Simulation summary

[HISS] oxygen vacancy with an added fluorine atom near the interface of monoclinic HfO2(001) deposited on amorphous SiO2, 0.6 Å from interface 1 on the amorphous SiO2 side (remark: one site in one model; a metastable level in HSE06; includes a wider rearrangement of the stack; its depth differs with its charge; the same calculation in HSE06 missed its lab check): height of the 0/-1 charge-state transition level above the valence band maximum of monoclinic HfO2 = 5.41 eV